DFT results

formula, symmetry, case, method, result
CoRu2Ni intermetallic, #8, -, optB88-vdW, net moment 0.32 μB/atom
Ba2ZrNbO6 (barium zirconium niobium oxide), #123, "ε_biax = -2.4% in the (100) plane, all other strains zero", DFT-PBE, calculated band gap 0.00 eV